DFT results

As measured, Ga2O3 (C2/m) has a formation enthalpy of -1080 kJ/mol (298 K). Within r2SCAN meta-GGA, Ga2O3 (gallia) (space group Ia-3, cubic) is found to have a formation energy from the elements of -2.1 eV/atom.